NaSm3SiS7 (P63): theory against experiment

Density: experiment: 4.935 g/cm³ (hexagonal, single crystal, X-ray density) | calculated: DFT (r2SCAN) 4.71 g/cm³; hybrid DFT (HSE06) 4.74 g/cm³